Simulation summary

When TaNiSi (P-62m) is calculated with BEEF-vdW (remark: doubtful: it includes the strain energy of another functional's geometry), the formation energy is -0.57 eV/atom.
When Li<sub>2</sub>InSbSe<sub>4</sub> (I-4m2, No. 119) is calculated with DFT (LDA) (remark: doubtful: it includes the strain energy of another functional's geometry), the formation energy is -0.72 eV/atom.